Simulation summary

| crystal | symmetry | case | method | result |
|---|---|---|---|---|
| CsBrF | I4/mmm | - | DD-r2SCANH with spin-orbit coupling | calculated band-gap energy 5.50 eV |
| beta-SbO2 | C2/c | - | DFT-r2SCAN | electron density-of-states effective mass 1.62 m₀; effective electron mass m_n* in the direction of lowest mass 0.49 m₀; maximum directional electron effective mass 4.10 m₀; energy separation to the next conduction band at the CBM 1.33 eV; m*_DOS,h 3.72 m₀; smallest principal effective mass of holes 0.82 m₀ |
| Mg2BaGe2O7 | C2/c | NSP calculation | DFT-r2SCAN | V/N 14.0 A^3/atom |
| Ta3Ag2TeS6 | Amm2 | - | DFT-r2SCAN | V/N 19.6 A^3/atom |
| PtPbCl6 | R-3m | - | r2SCAN+rVV10 | inter-chain binding energy per unit length 106 meV/Å |
| CoAsS | Pmn21 | - | DFT-r2SCAN | magnetic moment 0.00 μ_B/atom |
| rhombohedral perovskite CsGeI3 | - | - | vdW-DF-cx | magnetic moment 0.00 μ_B/atom |
| BiLaO2Cl2 | P4/nmm | - | r2SCAN+D4 | V/N 19.0 A^3/atom |